| compound | symmetry | theory | result |
|---|---|---|---|
| monoclinic La3GaSb | P21/m, #11 | r2SCAN+rVV10 | bulk resistivity times mean free path along the axis where the product is largest 87.6 ×10⁻¹⁶ Ω m²; spin polarization of the current 42 % |
| rhombohedral Sc7CI12 | R3, #146 | r2SCAN+rVV10 | stiffness matrix element C15 -1.7 GPa |
| RuPdGaAl | Pmmm | r2SCAN | interband contribution to ε2 at 0.5 eV 9.0; interband contribution to ε2 at 0.75 eV 15; interband contribution to ε2 at 1 eV 17; interband contribution to ε2 at 1.25 eV 16; interband contribution to ε2 at 1.5 eV 20; interband contribution to ε2 at 2 eV 16 |
| monoclinic MgSc3Hf2N6 | C2/m, #12 | r2SCAN | bulk resistivity times mean free path along the axis where the product is largest 33.7 ×10⁻¹⁶ Ω m² |